MgSnO3 (space group C2/m, monoclinic) / GGA-PBEsol / mean distance from the Mg site to its 4 nearest neighbours: 2.024 Å
Mg2InGaAl2O8 (space group Pm) / GGA-PBE / mean distance from the Mg site to its 4 nearest neighbours: 1.966 Å
MgZn2O3 (space group Cm, monoclinic) / GGA-PBEsol / mean distance from the Mg site to its 4 nearest neighbours: 1.967 Å